HfTi3O8 (Cmmm, orthorhombic) ((100) plane strained biaxially by +3%) was studied in GFN1-xTB (tight binding), where its cell volume per atom equals 10.1 Å³ per atom. HfTi5N6 (C2/m, monoclinic) was studied in DFT (LDA), where its cell volume per atom equals 9.5 Å³ per atom.